At the r²SCAN level, HfPt₄Zn₂Ga (#123) shows an interband ε2 at 0.5 eV of 24, an interband ε2 at 0.75 eV of 22, an interband ε2 at 1 eV of 26, an interband ε2 at 1.25 eV of 18, an interband ε2 at 1.5 eV of 17 and an interband ε2 at 2 eV of 17.
At the r²SCAN level, Sc₄Cu₃Zn (#47) shows an interband ε2 at 0.5 eV of 62, an interband ε2 at 0.75 eV of 27, an interband ε2 at 1 eV of 11, an interband ε2 at 1.25 eV of 9.3, an interband ε2 at 1.5 eV of 8.7 and an interband ε2 at 2 eV of 8.3.
At the r²SCAN level, La₂CuGaAl₆ (#99) shows an interband ε2 at 3 eV of 21 and an interband ε2 at 5 eV of 8.0.
According to r²SCAN, SrAg₂Si₂ (#129) has an interband ε2 at 0.5 eV of 58, an interband ε2 at 0.75 eV of 29, an interband ε2 at 1 eV of 23, an interband ε2 at 1.25 eV of 20, an interband ε2 at 1.5 eV of 16 and an interband ε2 at 2 eV of 7.0.
At the r²SCAN level, Y₂MgCu₃Ga₄ (#115) shows an interband ε2 at 0.5 eV of 61, an interband ε2 at 0.75 eV of 39, an interband ε2 at 1 eV of 25, an interband ε2 at 1.25 eV of 18, an interband ε2 at 1.5 eV of 16 and an interband ε2 at 2 eV of 15.
At the r²SCAN level, Au₂ZrAl (#225) shows an interband ε2 at 0.5 eV of 12, an interband ε2 at 0.75 eV of 12, an interband ε2 at 1 eV of 16, an interband ε2 at 1.25 eV of 23, an interband ε2 at 1.5 eV of 24 and an interband ε2 at 2 eV of 21.
At the r²SCAN level, LaZn₁₁Al (#12) shows an interband ε2 at 0.5 eV of 44, an interband ε2 at 0.75 eV of 38, an interband ε2 at 1 eV of 40, an interband ε2 at 1.25 eV of 45, an interband ε2 at 1.5 eV of 55 and an interband ε2 at 2 eV of 45.
At the r²SCAN level, Ba2IrZn2 (C2/m) shows an interband ε2 at 3 eV of 9.4 and an interband ε2 at 5 eV of 3.3.
According to r²SCAN, PrAl₂Si₂ (#164) has an interband ε2 at 3 eV of 17 and an interband ε2 at 5 eV of 12.
At the r²SCAN+rVV10 level, LaSbAs₂ (#8) shows an interband ε2 at 0.5 eV of 13, an interband ε2 at 0.75 eV of 13, an interband ε2 at 1 eV of 17, an interband ε2 at 1.25 eV of 24, an interband ε2 at 1.5 eV of 21 and an interband ε2 at 2 eV of 19.
According to r²SCAN, Y₃PdAg₂ (#123) has an interband ε2 at 0.5 eV of 52, an interband ε2 at 0.75 eV of 33, an interband ε2 at 1 eV of 19, an interband ε2 at 1.25 eV of 10, an interband ε2 at 1.5 eV of 6.5 and an interband ε2 at 2 eV of 5.8.
At the r²SCAN level, LaNi₂Zn₅ (#71) shows an interband ε2 at 3 eV of 11 and an interband ε2 at 5 eV of 6.1.